DFT results

| compound | functional | stiffness matrix element C33 [GPa] | stiffness matrix element C44 [GPa] | stiffness matrix element C66 [GPa] | observed |
|---|---|---|---|---|---|
| α-Ti | PBEsol | 198 | 42.6 | 47.8 | C33 = 180.7 GPa (hcp, single crystal, 298 K), C44 = 46.7 GPa (hcp), C66 = 35.2 GPa (single crystal) |